First-principles data

According to PET-MAD-S 1.6 (machine-learned potential), Ir6Pt (space group R-3m, no. 166) has an elastic modulus C44 of 143.9 GPa.